Simulation summary

orthorhombic AlZrF7 (Cmme, #67) by r2SCAN => magnetic moment per atom 0.00 Bohr magnetons per atom
LiZrNbN3 (Imm2) by PBEsol => ρ 6.09 g cm⁻³, DOS at the Fermi level 0.16 per eV per atom
BaNbN2 (P4/nmm) by r²SCAN+rVV10 => V/N 16.9 A^3/atom
orthorhombic BaAu2O4 (Cmmm, #65) by r²SCAN, of the electrons alone, at long wavelengths => refractive index 2.100, n_max − n_min 0.672